When cubic Ti4Co7Ge6 [Im-3m, cubic] (at 4 GPa) is calculated with GGA-PBE (remark: doubtful), the density of states within about 0.4 eV of the Fermi energy is 0.590 states/eV per atom.
We ran GGA-PBEsol on MoNb2N3 [C2/m] and found that its density of states within about 0.4 eV of the Fermi energy is 0.448 states/eV per atom.
We ran GFN1-xTB (tight binding) on orthorhombic AlB5P6 [Amm2, orthorhombic] (at 2 GPa) and found that its density of states within about 0.4 eV of the Fermi energy is 0.100 states/eV per atom.
We ran PW91 on tetragonal RuCuAl4 [P4/nmm, tetragonal] and found that its density of states within about 0.4 eV of the Fermi energy is 0.426 states/eV per atom.